Calculated properties

* Hf3V2In (space group Cmmm, orthorhombic): PBEsol isotropic aggregate V_P 3.818 km/s, polycrystalline transverse sound velocity 1.751 km/s, Debye temperature (elastic) 221.7 K